Simulation summary

Calculations on SrAg2SeTe (P3m1) (+3% biaxial strain in the (10-10) plane, other dimensions held) with rev-vdW-DF2 yield an energy relative to the unstrained cell of 14.74 meV/atom and a mean in-plane stress, positive in tension of 2.680 GPa.
Calculations on δ-AuSn ((0001)-plane biaxial strain: -2%) with DFT-HSE06 (remark: doubtful) yield an energy relative to the unstrained cell of 9.462 meV/atom.
With r2SCAN+D3(BJ), we obtain for orthorhombic CH3Cl3Sn (Pnma, #62) (+3.6% shear, axes [001] and [010]) an energy relative to the unstrained cell of 0.346 meV/atom and a shear stress of 0.155 GPa.
With DFT (LDA), we obtain for tetragonal Co4Pt5Cu (P4/mmm, #123) ((001)-plane biaxial strain: +3%) an energy relative to the unstrained cell of 22.66 meV/atom and a mean in-plane stress, positive in tension of 8.746 GPa.
With PET-OMat-S (machine-learned potential), we obtain for monoclinic LaY5Sb6 (C2/m, #12) (+3% shear, axes [100] and [010]) an energy relative to the unstrained cell of 2.621 meV/atom and a shear stress of 0.916 GPa.
With DFT-PBEsol, we obtain for tetragonal RhNi2Cu2Al5 (P4mm, #99) ((001)-plane biaxial strain: -1%) (remark: doubtful) an energy relative to the unstrained cell of 1.291 meV/atom.
With MACE-MPA-0 (machine-learned potential), we obtain for rhombohedral LuNi4Ga2Al (R-3m, #166) ((10-10)-plane biaxial strain: -0.5%) an energy relative to the unstrained cell of 0.225 meV/atom and a mean in-plane stress, positive in tension of -0.518 GPa.
With PET-OMat-S (machine-learned potential), we obtain for tetragonal SnSe (tin selenide) (I4/m, #87) ((001)-plane biaxial strain: -1.6%) an energy relative to the unstrained cell of 1.029 meV/atom and a mean in-plane stress, positive in tension of -0.303 GPa.
Calculations on hexagonal Ti3C2As (P63/mmc, #194) (-3% equibiaxial strain in (10-10), other strain components zero) with DFT-r2SCAN (remark: doubtful) yield an energy relative to the unstrained cell of 33.62 meV/atom.
With PET-MAD-S 1.6 (machine-learned potential), we obtain for Ag6Cu (C2/m) (+5.4% shear strain between [100] and [010]) an energy relative to the unstrained cell of 7.072 meV/atom and a shear stress of 2.545 GPa.
Calculations on orthorhombic Sr2GeO4 (strontium orthogermanate) (Fddd, #70) (uniaxially strained by +1.6% along [100], zero transverse strain) with DFT-r2SCAN yield an energy relative to the unstrained cell of 1.619 meV/atom and a uniaxial stress, positive in tension of 2.318 GPa.
Calculations on tetragonal Ca2NiAu3Ga4 (P-4m2, #115) (+3.6% equibiaxial strain in (100), other strain components zero) with r2SCAN+rVV10 (remark: doubtful) yield an energy relative to the unstrained cell of 30.27 meV/atom.
Calculations on cubic HfMnCoRh (F-43m, #216) ([001] axis strained uniaxially by -0.5%) with MACE-MPA-0 (machine-learned potential) yield an energy relative to the unstrained cell of 0.106 meV/atom and a uniaxial stress, positive in tension of -0.457 GPa.
Calculations on triclinic MnTiF6 (manganese hexafluorotitanate) (P-1, #2) (-3% equibiaxial strain in (010), other strain components zero) with PET-OMat-S (machine-learned potential) yield an energy relative to the unstrained cell of 4.999 meV/atom and a mean in-plane stress, positive in tension of -1.898 GPa.
With DFT-PBEsol, we obtain for monoclinic Ba2LaNbO6 (C2/m, #12) ([010] axis strained uniaxially by -3%) an energy relative to the unstrained cell of 6.653 meV/atom and a uniaxial stress, positive in tension of -4.387 GPa.
Calculations on rhombohedral RuCu3Al3 (R3m, #160) ([11-20] axis strained uniaxially by -1%) with PET-MAD-S 1.6 (machine-learned potential) yield an energy relative to the unstrained cell of 0.524 meV/atom and a uniaxial stress, positive in tension of -1.286 GPa.
Calculations on orthorhombic lanthanum tantalate (+1.5% shear, axes [001] and [100]) with DFT-r2SCAN yield an energy relative to the unstrained cell of 1.009 meV/atom and a shear stress of 1.562 GPa.
Calculations on MgScIr4 (F-43m) (-1% uniaxial strain along [111]) with PET-OMat-S (machine-learned potential) yield an energy relative to the unstrained cell of 1.516 meV/atom and a uniaxial stress, positive in tension of -2.913 GPa.
With DFT-r2SCAN, we obtain for MnPt2Co3 (C2/m) (+1.5% uniaxial strain along [010]) (remark: doubtful) an energy relative to the unstrained cell of 1.076 meV/atom and a uniaxial stress, positive in tension of 1.860 GPa.
Calculations on Ta3MoN2 (P3m1) (-3% biaxial strain in the (0001) plane) with PET-MAD-S 1.6 (machine-learned potential) yield an energy relative to the unstrained cell of 25.40 meV/atom and a mean in-plane stress, positive in tension of -10.45 GPa.
Calculations on orthorhombic HfZrNi2Au (Cmmm, #65) (+2% equibiaxial strain in (001), other strain components zero) with BEEF-vdW yield an energy relative to the unstrained cell of 12.63 meV/atom and a mean in-plane stress, positive in tension of 5.908 GPa.
With MACE-MPA-0 (machine-learned potential), we obtain for Y8CoAg2 (C2/m) (+1.5% uniaxial strain along [001], other dimensions held) an energy relative to the unstrained cell of 1.433 meV/atom and a uniaxial stress, positive in tension of 1.116 GPa.
With MACE-MPA-0 (machine-learned potential), we obtain for rhombohedral CsIrF6 (R-3m, #166) ([0001] axis strained uniaxially by +0.75%) an energy relative to the unstrained cell of 0.097 meV/atom and a uniaxial stress, positive in tension of 0.195 GPa.
With DFT-r2SCAN, we obtain for trigonal SnGe4Si7 (P3m1, #156) ((0001)-plane biaxial strain: +1.5%) an energy relative to the unstrained cell of 5.552 meV/atom and a mean in-plane stress, positive in tension of 2.760 GPa.
With PET-OMat-S (machine-learned potential), we obtain for rhombohedral Y4PdAu2Zn (R-3m, #166) (uniaxially strained by +2% along [11-20], zero transverse strain) an energy relative to the unstrained cell of 3.198 meV/atom and a uniaxial stress, positive in tension of 2.200 GPa.
With r2SCAN+D3(BJ), we obtain for orthorhombic BrI (Cmcm, #63) ((001)-plane biaxial strain: -3%) an energy relative to the unstrained cell of 2.537 meV/atom and a mean in-plane stress, positive in tension of -0.360 GPa.
Calculations on cubic CuIr7 (Fm-3m, #225) (-3% equibiaxial strain in (001), other strain components zero) with GFN1-xTB (tight binding) yield an energy relative to the unstrained cell of 37.62 meV/atom and a mean in-plane stress, positive in tension of -15.46 GPa.
With DFT-PBEsol, we obtain for rhombohedral Pb4GeS2Se3 (R-3m, #166) ((11-20)-plane biaxial strain: -1%) an energy relative to the unstrained cell of 1.850 meV/atom and a mean in-plane stress, positive in tension of -1.162 GPa.
With CHGNet 0.3.0 (machine-learned potential), we obtain for Cs4CrGeBr12 (R-3m) (+3% uniaxial strain along [0001], other dimensions held) an energy relative to the unstrained cell of 1.252 meV/atom and a uniaxial stress, positive in tension of 0.337 GPa.
With DFT-PBEsol, we obtain for wurtz-stannite Cu2CdSiS4 ((010)-plane biaxial strain: +1.5%) an energy relative to the unstrained cell of 3.476 meV/atom and a mean in-plane stress, positive in tension of 2.068 GPa.
Calculations on tetragonal Fe2CoPd9 (P4/mmm, #123) (+4.5% shear, axes [001] and [100]) with SevenNet-l3i5 (machine-learned potential) yield an energy relative to the unstrained cell of 9.442 meV/atom and a shear stress of 4.548 GPa.
Calculations on rhombohedral Ba2BiBr (R-3m, #166) ((0001)-plane biaxial strain: -1%) with DFT-r2SCAN yield an energy relative to the unstrained cell of 1.173 meV/atom and a mean in-plane stress, positive in tension of -0.396 GPa.